Computed values

- vacancy-compensated Lu-doped HfO2 in the antipolar Pbca structure, 6.25% Lu on cation sites, 1.56% V_O on O sites, cell and ions relaxed to zero stress, single Hf30Lu2O63 SQS cell: PBEsol (remark: not checked against measurements) shortest lattice parameter of the pseudocubic cell 5.003 Å, middle pseudocubic lattice parameter 5.070 Å, maximum pseudocubic lattice parameter 5.226 Å
- In-Ga-Zn oxide (amorphous, 2:1:1 metal atomic ratio), In atom (bonded to 6 O at 2.12 to 2.48 Å), pristine structure from quench run 3: LAK on r2SCAN geometries (remark: such values missed their lab check, which had only other elements; a learned potential made the glass) ¹¹⁵In nuclear quadrupole coupling constant (C_Q) 152 MHz
- gas-phase reaction Zr(MeCp)2Me(OMe) + HF → Zr(MeCp)2F(OMe) + CH4: ωB97M-V//PBE0-D3(BJ) (remark: not checked against measurements) reaction enthalpy change, ΔH_rxn (298 K) -208.9 kJ mol⁻¹, G(products) − G(reactants) at 298 K and 1 bar -209 kJ mol⁻¹, G(products) − G(reactants) at 500 K and 1 bar -209 kJ mol⁻¹, G(products) − G(reactants) at 700 K and 1 bar -207 kJ mol⁻¹
- InGaZnO4 (amorphous, low density, 5.24 g/cm³), In atom (bonded to 5 O and 1 H; to 6 O without the defect; 1.86 Å from the defect) at interstitial H (charge -1; as H on metal; nearest metals Zn at 1.8 Å, In at 1.9 Å, In at 2.8 Å, Ga at 2.8 Å and In at 3.1 Å): r²SCAN (remark: such values missed their lab check, which had only other elements; a learned potential made the glass; usually not the lowest form at this charge) ¹¹⁵In nuclear quadrupole coupling constant (C_Q) -270 MHz, asymmetry parameter η of the electric field gradient tensor 0.56
- an isolated pair of neutral La and Bi atoms, lowest electronic state found, head-on collision, by centre-of-mass energy: scalar-relativistic CCSD(T) (remark: not checked against measurements; lacks spin-orbit coupling, which matters here) distance of closest approach at 1 eV 2.282 Å, distance of closest approach at 3 eV 2.181 Å, distance of closest approach at 10 eV 1.970 Å, distance of closest approach at 30 eV 1.700 Å, distance of closest approach at 100 eV 1.361 Å
- wurtzite-structure Al0.75Sc0.25N with 6.25% cation-site occupancy by germanium and 2.08% charge-compensating metal-site vacancies, zero pressure, one Al32Sc12Ge3N48 SQS, single-domain state: HSE06 (remark: not checked against measurements) piezoelectric stress coefficient e33 2.16 C/m², piezoelectric stress coefficient e31 -0.56 C/m², piezoelectric stress coefficient e15 -0.28 C/m², piezoelectric stress constant e31,f of a clamped thin film -1.61 C/m²
- dissociation of adsorbed MoOCl into adsorbed MoO and Cl on Mo/N-terminated β-Mo2N(001): rev-vdW-DF2 (remark: this method missed its lab check; the saddle has no imaginary mode on a rigid slab) E_TS − E_IS, with the adsorbed reactant as initial state 1.07 eV
- alpha-alumina, Li-on-Al substitution (Li(Al)), lowest-energy configuration for each charge state: HSEsol (remark: the supercell may bias an open shell's anisotropy; not checked against measurements) lowest of the three principal elastic dipole components, charge -1, Fermi level pinned to the VBM (positive = lattice dilation) -0.1 eV, intermediate principal component of the defect elastic dipole in charge state -1, Fermi energy at the valence-band maximum, positive for a defect that expands the host 9.0 eV, largest elastic dipole eigenvalue at charge -1, Fermi energy at the valence-band maximum (positive if the lattice expands) 9.8 eV
- amorphous HfO2 with 6.7 OH per 100 Å² of surface, reaction O-H* + HfCp(NMe2)3 → O-Hf(C5H5)(NMe2)2* + HNMe2 (HfCp(NMe2)3 = (cyclopentadienyl)tris(dimethylamido)hafnium) at a full inhibitor layer of butyltrihydroxysilane (bound by Si(nBu)(OH)3 + OH* → SiC4H11O3* + H2O; 4.2 per nm²), 1.19 nm² supercell: rev-vdW-DF2//r2SCAN+rVV10 (remark: not checked against measurements; from a constrained structure, not a true saddle; one patch of a glass that a learned potential made; the reference layer relaxed to a lower form) TS energy relative to separated reactants 6.62 eV, E_TS − E_IS, with the adsorbed state as initial state (IS) 7.28 eV, change in transition-state energy due to the inhibitor (inhibited − uninhibited, most favorable site on each) 8.03 eV
- gaseous SeO2Br2⁻, doublet, anion of: dibromodioxoselenium: ωB97X-D3(BJ) Se–O distance (center to ligand) 1.607 Å, Se–Br distance (center to ligand) 2.596 Å, bromine–selenium–bromine angle 120 degrees, Br–Se–O interatomic angle 106 degrees, oxygen–selenium–oxygen angle 114 degrees
- α-quartz silica, Ga-on-Si substitution adjacent to H in an interstitial position (Ga(Si)–H(i)), charge -1, spin 1/2, about C1 symmetry, nucleus: Ga with 3 O at 1.82 to 1.93 Å, part of the defect and with the most spin: HSE06 (remark: this charge is never the stable one) ⁶⁹Ga nuclear quadrupole coupling eQV_zz/h 20.1 MHz, η_Q 0.51, Voronoi atomic spin population ρ 0.557 electrons, local s-channel spin population (PAW-sphere projection) 0.224 electrons, local p-channel spin population (PAW-sphere projection) 0.147 electrons, d-projected spin magnetization within the atom's PAW sphere 0.003 electrons
- HCl-induced splitting of In(OH)2(H2O)-AsH2 (InAs model cluster) at its In–As bond under aqueous conditions, 1 M pre-complexed etchant, +3 explicit H2O, new metal-ligand bond forms first: PBE0-D3(BJ)/SMD//B3LYP-D4 (remark: this method missed its lab check; includes the metal's uptake of water; the metal may hold too few waters) relative Gibbs energy of the pre-reactive complex (25 °C, separated reactants as zero) -57.3 kJ mol⁻¹, G_rel of the 1st TS (forming In–Cl bond, 25 °C, zero at separated reactants) -36.4 kJ mol⁻¹, G_rel of the 1st intermediate (intact bond, new metal-bound group other than H2O, T = 25 °C, referenced to separated reactants) -80.6 kJ mol⁻¹, G(TS2) − G(separated reactants) for H transfer at 25 °C 12.5 kJ mol⁻¹, free energy of intermediate 2, with the bond unbroken and a new non-aqua ligand on the metal centre, relative to the isolated reactants at 25 °C -20.2 kJ mol⁻¹, Gibbs free energy of TS3 (In-As bond cleavage) relative to the separated reactants at 25 °C -5.7 kJ mol⁻¹
- Ga_Hf defect near the interface between amorphous HfO2 and the amorphous InGaZn4O7 beneath it, 6.1 Å from interface 1 in a-HfO2, coordinated by 7 O: HSE06 (remark: one site in one model; includes a wider rearrangement of the stack; this method missed its lab check) (+1/-1) charge transition level above the a-InGaZn4O7 VBM 1.68 eV, (+1/-1) charge transition level below the CBM of amorphous InGaZn4O7 0.79 eV, (+1/-1) charge transition level above the a-HfO2 VBM 1.56 eV, (+1/-1) charge transition level below the CBM of amorphous HfO2 4.00 eV
- Ru(0001) with O adatoms occupying 25% of the hcp hollow sites in a (2×2) array, inhibitor layer of aniline (bound by aniline → C6H6N* + ½ H2), 1.76 nm² supercell: RPBE//r2SCAN+rVV10 (remark: r2SCAN+rVV10 missed its lab check on layers' densities and losses) ΔE_rxn per added molecule, 0 → 0.6 nm⁻² 0.44 eV, ΔE_rxn per added molecule, 0.6 → 1.1 nm⁻² 0.53 eV, ΔE_rxn per added molecule, 1.1 → 1.7 nm⁻² 0.60 eV, ΔE_rxn per added molecule, 1.7 → 2.3 nm⁻² 0.80 eV, ΔE_rxn per added molecule, 2.3 → 2.8 nm⁻² 0.82 eV, ΔE_rxn per added molecule, 2.8 → 3.4 nm⁻² 0.23 eV
- HF-induced splitting of In(OH)2(H2O)-PH2 (InP model cluster) at its In–P bond under aqueous conditions, no further explicit waters, etchant at 1 mol/L, a path on which the metal first binds the new group: DLPNO-CCSD(T)/CBS//B3LYP-D4 plus ωB97M-V/SMD solvation (remark: this method missed its lab check; the change with temperature is unreliable; the metal has fewer neighbors than in many solids, so may react far more easily than its film; the metal may hold too few waters; ωB97M-V's barriers on metals are below measured ones) decadic logarithm of the Eyring–Polanyi rate per bond in s⁻¹ at 80 °C with etchant at 1 mol dm⁻³ -2.9
- scandium trialuminide (space group No. 221), diffusion of interstitial I, host Al pushed off its site and replaced by I in the relaxed initial state: r2SCAN + harmonic transition-state theory (remark: not checked against measurements; the small cell strains the interstitial, raising its energy; the small cell strains the saddle, raising its energy; most of the impurity would be trapped at vacancies, so a measured diffusivity would be lower) log10 of the diffusion coefficient in m²/s at 100 °C -25.0, log10 of the diffusion coefficient in m²/s at 400 °C -17.0, log10 of the diffusion coefficient in m²/s at 800 °C -13.2, activation energy for diffusion from the Arrhenius slope at 400 °C 1.34 eV, base-10 logarithm of the Arrhenius prefactor for diffusion in m²/s at 400 °C -6.9
- In-Ga-Zn oxide (amorphous, 1:3:2 metal atomic ratio), Zn atom (bonded to 4 O; 3.87 Å from the defect) at interstitial H (charge -1; as a hydroxyl; nearest metals Ga at 2.4 Å, Ga at 2.4 Å, In at 2.6 Å, In at 2.6 Å and Ga at 3.0 Å): r²SCAN (remark: such values missed their lab check; a learned potential made the glass; it may ionize in a larger cell; metals trap two of the electrons, and in HSE06 such forms are almost never as stable as charge +1) ⁶⁷Zn NQCC (C_Q) -23.0 MHz, asymmetry parameter η of the electric field gradient tensor 0.47
- Pt(111) at a terrace loading of 8.4 F/nm², etch step *PtF4 + *F → PtF5(g) (the Pt is an adatom, and takes F from the terrace), 1.07 nm² surface cell: rev-vdW-DF2//r2SCAN+rVV10 (remark: not checked against measurements; the open-shell product is less sure) product desorption energy from the most stable adsorption geometry found 2.65 eV
- R3m-phase InGaZnO4 doped on the Zn site at W/(W + Zn) = 25 at.% (3.1×10²¹ W atoms/cm³), layered Ga/Zn ordering, periodically repeated neutral impurities of C_s symmetry, r2SCAN lattice of the pure host crystal, spin-orbit coupling not included: LAK on r2SCAN geometries (remark: not checked against measurements; another form is close in energy, and other methods may prefer it; its carriers are neither clearly free nor bound; the valence band edge is ill-defined) mean energy of the minority-spin W d level in the conduction band (above the valence band edge) 5.37 eV, bottom of the minority-spin W d level in the conduction band (above the valence band edge) 4.75 eV, top of the minority-spin W d level in the conduction band (above the valence band edge) 6.05 eV, occupancy of the minority-spin W d resonance in the conduction band 0.0 %, share on W of the minority-spin W d level in the conduction band 55 %
- diniobium nitride (space group No. 162), Cu diffusion by exchange with a vacancy, substituting for Nb, as a complex with a vacant Nb site: RPBE on r2SCAN geometries (remark: the same calculation in r2SCAN missed its lab check) activation energy of diffusion at a fixed vacancy concentration 2.54 eV
- silicon–hydrogen bond scission in Si(OH)2F-H on reaction with OH⁻ under aqueous conditions, 3 added explicit waters, c(etchant) = 1 mol/L, along the associative path: PBE0-D3(BJ)/SMD//B3LYP-D4 (remark: this method missed its lab check) relative Gibbs energy of the pre-reactive complex (25 °C, separated reactants as zero) -23.2 kJ mol⁻¹, G_rel of the 1st TS (forming Si–O bond, 25 °C, zero at separated reactants) 23.4 kJ mol⁻¹, Gibbs free energy of the first intermediate (adduct) relative to the separated reactants at 25 °C -14.7 kJ mol⁻¹, free energy of the second transition state (Si–H bond breaking) relative to the isolated reactants at 25 °C 20.2 kJ mol⁻¹, Gibbs free energy of the second intermediate (bond cleaved, new group on the central atom) relative to the separated reactants at 25 °C -6.1 kJ mol⁻¹, relative free energy of the product complex (PC) at 25 °C, with the sum of the isolated reactants set to zero -100.2 kJ mol⁻¹
- the gas-phase dissociative ionization e⁻ + Si(SiH3)F2 → Si(SiH3)F + F⁺ + 2 e⁻: PBE0-D3(BJ)//ωB97X-D3(BJ) (remark: not checked against measurements) E_th (thermochemical, 0 K) 22.84 eV
- polar orthorhombic (Pca21) ZrO2 with Sn on 18.8% of the cation sites, stress-free, one quasi-random Zr26Sn6O64 cell: PBEsol (remark: not checked against measurements) mean electronic dielectric constant 5.43
- adsorbed F2 on clean anatase-TiO2(101), coverage 0.86 per nm², reacted: split into 2 × F (on Ti), 1 F-F bond opened: r2SCAN+rVV10 (remark: not checked against measurements; other products may be lower) reactive adsorption energy from the gas (negative if exothermic) -3.63 eV
- neutral aqueous hydrolysis of Si(GeH3)F2–GeH3 (a cluster mimicking SiGe) at the Si–Ge bond, extra explicit H2O: 3, medium: pure water, mechanism: associative: ωB97M-V/SMD//B3LYP-D4 (remark: this method missed its lab check; ωB97M-V's barriers for Ge and SiGe are far above those from measured etch rates) Gibbs free energy of activation ΔG‡ at 25 °C for the greatest climb from the reactants or any previously reached minimum 62.0 kJ mol⁻¹, log10 k (Eyring, per bond, k in s⁻¹, 25 °C, pure water) 1.9
- surface reaction MoF5(ads) + Al(ads) → MoF4(ads) + AlF(ads) on Mo(110): rev-vdW-DF2 (remark: this method puts whole depositions too far uphill) energy of reaction with all species adsorbed separately -1.30 eV
- one In atom adsorbed on a freestanding 1H-MoS2 monolayer bearing one upper-surface V_S, at 4% biaxial tension, at the site where it settles coming from above, 80 atoms per repeat unit of the sheet: HSE06+rVV10 on r2SCAN+rVV10 geometries HOMO energy relative to the vacuum level on the atom's side -5.99 eV, lowest unoccupied molecular orbital (LUMO) energy with respect to the vacuum on the atom's side of the sheet -4.76 eV
- the gas-phase dissociative electron attachment e⁻ + OCH2CF3 → CF3CH2 + O⁻, parent molecule: 2,2,2-trifluoroethoxyl radical: CCSD(T)//ωB97X-D3(BJ) (remark: not checked against measurements) E_th (thermochemical, 0 K) 2.42 eV
- S at the Ir(111)/α-Al2O3(0001) coincidence interface with Al-terminated α-Al2O3, on the highest-compression Ir site, 1 solute per 0.77 nm², 3:1 surface-cell ratio, 30° in-plane rotation, Al2O3 under -1.1% and -1.1% strain: r²SCAN (remark: not checked against measurements; an idealized interface, with no sites tried inside the Al2O3; the cell's two interfaces act on each other across the thin layer) impurity segregation energy with respect to the substitutional position in bulk Ir (negative = attractive) -0.34 eV
- amorphous Ta2O5 with 4.7 OH per 100 Å² of surface, reaction O-[C5H13O2Si]* + MoO2Cl2 → O-MoOCl2(O[C5H13O2Si])* at a full inhibitor layer of trimethoxy(propyl)silane (bound by Si(nPr)(OMe)3 + H* → SiC5H13O2* + CH4O; 1.6 per nm²), 10 Pa gas pressure, 1.27 nm² cell: transition-state theory on HSE06-D3(BJ)//r2SCAN+rVV10 (remark: not checked against measurements; one patch of a glass that a learned potential made; the product can fall back, so it assumes a further step that takes 1 s; the slab has a lower form; with estimated vibrations) log10 of the site-normalized net reaction rate in s⁻¹ at 250 °C, with competing channels neglected -6.2, log10 of the site-normalized net reaction rate in s⁻¹ at 400 °C, with competing channels neglected -7.8, log10 of the site-normalized net reaction rate in s⁻¹ at 550 °C, with competing channels neglected -8.9
- bare Co(0001) slab, surface Co atom (bonded to 9 Co, and to 2 C and Mo of the adsorbate; 0.2 Å above the adsorbate-free surface's top heavy atom) beside intact adsorbed Mo(CO)6, θ = 1.19 nm⁻²: r2SCAN+rVV10 (remark: at best metastable, as a reacted form is lower) min. Co-Co bond distance 2.43 Å, d_max(Co–Co) 2.60 Å, shortest Co(surface)–C(adsorbate) bond length 2.06 Å, distance from Co to its farthest bonded C neighbour in the adsorbate 2.12 Å, Co–Mo bond length to the adsorbate 2.66 Å
- β-Si3N4(0001) with 6.0 F and 6.0 NH per nm², etch step (*N)SiF3 + CHF3(g) → *N(CHF2) + SiF4(g) (CHF3 breaking the last Si-N back bond; once the site has reacted with 2 HF), 1.50 nm² cell: RPBE//r2SCAN+rVV10 (remark: r2SCAN+rVV10 missed its lab check on barriers; a lower path may exist) forward activation barrier starting from the adsorbed reactant 3.53 eV, TS energy relative to separated reactants 3.64 eV, reverse reaction barrier with the products still adsorbed 3.96 eV, overall barrier including desorption (largest rise from any state to a later one) 3.64 eV